First-principles data

amorphous phase of InGaZnO4 (270 K/ps quench), O atom (bonded to 2 Ga and 1 Zn at 1.81 to 1.98 Å), defect-free, quenched sample 7 by LAK on r2SCAN geometries (remark: such values missed their lab check; a learned potential made the glass) → quadrupole coupling C_Q of ¹⁷O 5.09 MHz